First-principles data

According to DFT (PBEsol), a random distribution of Si on the Cu sublattice of cubic Cu [Fm3̄m] (5.8 defects per 100 lattice sites) has a root mean square deviation (RMSD) of atomic positions from the lattice sites of 0.03 Å and a largest principal strain against the perfect crystal at equal volume (in any cell, uncertain by up to 2 points) of 0.2 %. At the DFT (PBEsol) level, a random distribution of C on the N sublattice of cubic TaN [Fm3̄m] (2.9 defects per 100 lattice sites, i.e. 6% of the N sublattice) (remark: the perfect host distorts too; part may come from the host's own distortion) shows a root mean square deviation (RMSD) of atomic positions from the lattice sites of 0.15 Å and a largest principal strain against the perfect crystal at equal volume (in any cell, uncertain by up to 2 points) of 2.2 %.